Q: What does DFT (r2SCAN) give for RbScO2 (P6_3/mmc)?
A: The density is 4.61 g/cm^3 and the cohesion energy is 5.55 eV atom⁻¹.

Task: estimate the r²SCAN+rVV10 result for LaBe2Si2 (I4/mmm).
Answer: density 4.42 g/cm^3, cohesion energy 4.71 eV atom⁻¹ and density of states at the Fermi level 0.398 per eV per atom

Q: What does r²SCAN+rVV10 give for CsAlP2O7 (P2_1/c)?
A: The atomic volume is 13.2 Å³ per atom.

Task: estimate the HSE06+D3 result for sodium carbonate (C2/m).
Answer: computed smallest direct gap 6.23 eV, density 2.69 g/cm^3 and energy above the convex hull of competing phases -265 meV/atom
When it is measured, the density is 2.533 g/cm³ (monoclinic, 293 K).